{"formula": "NaBSiS4", "sg": "I-4", "xc": "DFT (PBEsol)", "incompressibility [GPa]": 44}
{"formula": "LiHfRhSi", "sg": "F-43m", "xc": "DFT (PBEsol)", "incompressibility [GPa]": 164}
{"formula": "Mg2NbAg3", "sg": "P4/mmm", "xc": "MACE-MPA-0 (machine-learned potential)", "incompressibility [GPa]": 77}
{"formula": "In3GaP2Sb2", "sg": "C2/m", "xc": "hybrid DFT (HSE06)", "incompressibility [GPa]": 61}
{"formula": "Zn2SiO4 (zinc silicate)", "sg": "I-42m", "xc": "DFT (PBEsol)", "incompressibility [GPa]": 108}
{"formula": "VWPd2", "sg": "Cmmm", "xc": "hybrid DFT (HSE06)", "incompressibility [GPa]": 250}
{"formula": "ScNiAl", "sg": "P63/mmc", "xc": "DFT (PBEsol)", "incompressibility [GPa]": 108}
{"formula": "ordered Sn0.5Ge0.25Si0.25", "sg": "C2/m", "xc": "MACE-MPA-0 (machine-learned potential)", "incompressibility [GPa]": 54}
{"formula": "PbAg2Se2", "sg": "P-3m1", "xc": "DFT (PBEsol)", "incompressibility [GPa]": 62}
{"formula": "Hf2RhAu", "sg": "P4/mmm", "xc": "DFT (PBEsol)", "incompressibility [GPa]": 167}
{"formula": "Cu2SiO3", "sg": "Cmc21", "xc": "SevenNet-0 (machine-learned potential)", "remark": "doubtful", "incompressibility [GPa]": 56}
{"formula": "In4PAsSb2", "sg": "P-4m2", "xc": "DFT (LDA)", "incompressibility [GPa]": 54}
{"formula": "ScZrW4", "sg": "F-43m", "xc": "PET-OMAD-S (machine-learned potential)", "incompressibility [GPa]": 199}
{"formula": "Zr3ScIn2Al2", "sg": "I4mm", "xc": "PET-MAD-S 1.6 (machine-learned potential)", "incompressibility [GPa]": 87}
{"formula": "ordered Ta0.5Nb0.5W3", "sg": "P4/mmm", "xc": "DFT (PBEsol)", "incompressibility [GPa]": 292}
{"formula": "In6AlAs7", "sg": "R3m", "xc": "PET-OMat-S (machine-learned potential)", "incompressibility [GPa]": 50}